Crystal; Symmetry; System; Functional; Remark; Result; expt.
AgSn; P21/m; -; HSE06 hybrid DFT; -; "density of states within about 0.2 eV of the Fermi energy 0.331 states/eV per atom; mean Fermi velocity ⟨vF⟩ 10.23 10⁵ m/s"; -
CsCl-type ScPt; -; -; PET-OMAD-S (machine-learned potential); -; "GH 40.80 GPa; polycrystalline Young's modulus (Hill) 111.3 GPa; elastic stiffness coefficient c11 168.4 GPa; elastic stiffness coefficient c12 121.6 GPa; elastic stiffness coefficient c44 59.25 GPa; highest Gamma-point phonon wavenumber of the calculated cell 229.9 cm^-1"; -
Zr2WSi2; P4/mbm, No. 127; -; HSE12; -; density of states within about 0.2 eV of the Fermi energy 0.231 states/eV per atom; -
Ag2Pd2Al3; Imm2, No. 44; -; MGGAC; -; density of states within about 0.4 eV of the Fermi energy 0.299 states/eV per atom; -
MgRuPdIn; F-43m, No. 216; -; PET-OMAD-S (machine-learned potential); -; frequency of the lowest Γ-point optical mode (negative values denote imaginary frequencies) 153.1 cm^-1; -
Y3Co2Ga; P4/mmm, No. 123; -2.25% biaxial strain parallel to (001), zero out-of-plane strain; r2SCAN+rVV10; doubtful; net magnetic moment μ 0.2 μ_B/atom; -
Na2HgSiS4; I-42m, No. 121; uniaxially strained by -4.5% along [110], zero transverse strain; HSE06 hybrid DFT; -; "average nearest-neighbour interatomic distance 2.311 angstrom; shortest Na–X distance (X in the first shell) 2.678 angstrom; largest Na–ligand distance in the first coordination shell 2.679 angstrom"; -
HfNiCuIn; F-43m, No. 216; -3% biaxial strain parallel to (001), zero out-of-plane strain; r2SCAN meta-GGA; -; "average nearest-neighbour interatomic distance 2.667 angstrom; shortest Ni–X distance (X in the first shell) 2.667 angstrom; largest Ni–ligand distance in the first coordination shell 2.667 angstrom"; -
bismuth-I; -; biaxially strained by +1.6% in the (11-20) plane; HSE06 hybrid DFT; -; computed bandgap energy 0.0 eV; unstrained Bi (R-3m): smallest direct gap 0.01 eV (semimetal, gap at L point, approximate)
NaLi3B2F10; C2/m, No. 12; biaxially strained by +0.5% in the (001) plane; r2SCAN meta-GGA; -; computed minimum direct energy gap 8.316 eV; -
Ru4NiPdAl4; Amm2, No. 38; -1.5% uniaxial deformation along [001]; DFT-LDA; -; density of states within about 0.2 eV of the Fermi energy 1.079 states/eV per atom; -
W3TaN4; Pm, No. 6; -; PET-MAD-S 1.6 (machine-learned potential); -; V/N 12 Å^3/atom; -